Calculated properties

Within r2SCAN meta-GGA, Y4RuIr (space group P21/c) is found to have a Vzz(Ru) of -8.07 ×10²¹ V/m², an asymmetry parameter η of the Ru EFG tensor of 0.10, a Ru NQCC (absolute value) of 89.7 MHz and a highest nuclear quadrupole resonance frequency of ruthenium of 26.9 MHz.

Within r2SCAN+rVV10 shifted to the HSE06 gap, Br3 Cd1 Na1 (space group R-3, rhombohedral) is found to have a n(0) of 1.86, a high-frequency dielectric constant of 3.48, a n at 589 nm of 1.91, an optical birefringence (λ → ∞) of 0.011, a Δn at 589 nm of 0.012 and an Abbe's number of 27.

Within r2SCAN meta-GGA, Y2Ru3Ga (space group R-3m) is found to have an average atomic basin volume of yttrium from Bader analysis of 14.8 Å^3, an average atomic basin volume of ruthenium from Bader analysis of 20.6 Å^3 and an average atomic basin volume of gallium from Bader analysis of 15.9 Å^3.

Li8 Nb7 O24 Ta1 (space group R3, rhombohedral) was studied in r2SCAN+SOC, where its magnitude of the valence-band spin splitting equals 15 meV and its spin-orbit-induced spin splitting in the conduction band equals 67 meV.

Within r2SCAN meta-GGA, Nd1 Tl3 (space group Pm-3m, cubic) is found to have a real part of the relative permittivity at 633 nm of -16 and a dielectric loss factor ε″ at 633 nm wavelength of 21.

Within r2SCAN meta-GGA, Al1 In2 Pd1 Pt2 Ti3 (space group Amm2, orthorhombic) is found to have a total magnetic moment per atom of 0.0 μB/atom.

Within r2SCAN meta-GGA, Eu2 Ir2 O7 (space group Fd-3m, cubic) is found to have a real part of the relative permittivity at 633 nm of 2.0 and a dielectric loss factor ε″ at 633 nm wavelength of 0.15.

Ir2 Ni1 O9 Sr3 (space group P-3m1, trigonal) was studied in r2SCAN+U, where its bulk modulus B equals 168 GPa.

Within r2SCAN meta-GGA, Ca2 Ir1 O4 (space group Pbca, orthorhombic) is found to have a mh* along b of 1.1 m_0, an a-axis hole mass mh,a of 1.5 m_0 and a m*h,∥c of 14 m_0.

Within r2SCAN shifted to the HSE06 gap, Au2 K2 O1 Rb2 (space group Immm, orthorhombic) is found to have an index of refraction along a at a wavelength of 589 nm of 2.38, a b-axis refractive index at 589 nm of 2.65 and a real part of the refractive index for E ∥ c at 589 nm of 2.41.

Al1 Li1 Ni1 Zr1 (space group F-43m, cubic) was studied in r2SCAN meta-GGA, where its E_f equals -0.5 eV atom⁻¹.

Ti2S3 (titanium(III) sulfide) (space group R-3, rhombohedral) was studied in r2SCAN meta-GGA, where its orbital-resolved DOS at EF for Ti 3d (eV⁻¹ per Ti atom) equals 1.24 and its orbital-resolved DOS at EF for S 3p (eV⁻¹ per S atom) equals 0.090.